{"compound": "Zn4RhZr5", "space_group": "P4/mmm, No. 123", "system": "neutral B interstitial defect (B_i), 40-site supercell, all Δμ = 0 relative to the elemental phases", "method": "r²SCAN", "formation energy [eV]": -0.24}
{"compound": "Sr2MgIn7", "space_group": "P-4m2", "system": "neutral Sr interstitial, 40-atom cell", "method": "vdW-DF-cx", "density of states within about 0.4 eV of the Fermi level [states/eV per atom]": 0.346}
{"compound": "Ca2Mg3Ga", "space_group": "R-3m", "system": "Sn substituting for Ga, 1 in 4", "method": "HSE", "density of states within about 0.4 eV of the Fermi level [states/eV per atom]": 0.503}
{"compound": "TiSiC2(100) surface", "space_group": "P-4m2, No. 115", "system": "d_slab = 4.8 Å", "method": "MS-PBEl", "remark": "doubtful: it includes the strain energy of another functional's geometry", "surface energy [J/m²]": 2.07}
{"compound": "ZnPd5(10-10) surface", "space_group": "P-62m, No. 189", "system": "d_slab = 4.1 Å", "method": "HSE", "density of states within about 0.2 eV of the Fermi level [states/eV per atom]": 0.903}
{"compound": "Hg2MgSe2S", "space_group": "P1, No. 1", "method": "GGA-PBEsol", "formation energy [eV per atom]": -0.55}
{"compound": "Cu2GeSe2Te", "space_group": "Imm2", "system": "(010) surface, 11.9 Å film", "method": "GGA-PBEsol", "work function [eV]": 4.48}
{"compound": "PbMgS2(11-20) surface", "space_group": "R-3m, No. 166", "system": "d_slab = 5.8 Å", "method": "HSE", "ionization potential [eV]": 4.64}